Q: What does PBEsol on HSE06 geometries give for an O vacancy (charge 0; 0.7 Å into the amorphous SiO2 from the interface; nearest its centre are O at 2.1 Å, O at 2.5 Å and Hf at 2.5 Å) in a stack of orthorhombic Hf0.5Zr0.5O2(100) on amorphous SiO2 (remark: atoms' shifts narrowly missed their lab check; one small model of the interface; the alloy is an ordered stand-in; atoms move off their sites)?
A: The defect-induced Zr 3d BE shift in the initial-state approximation (one atom, 3.4 Å from the defect center) is 0.01 eV, the change in O 1s binding energy on introducing the defect (initial-state model, single atom, lower in value of 2 kinds of site 3.4 Å from the defect centre) is -0.23 eV, the initial-state O 1s core-level shift (CLS) in binding energy due to the defect for a single atom at 3.4 Å from its centre (higher in value of 2 inequivalent sites there) is -0.02 eV and the defect-induced O 1s BE shift in the initial-state approximation (one atom, 3.5 Å from the defect center) is 0.15 eV.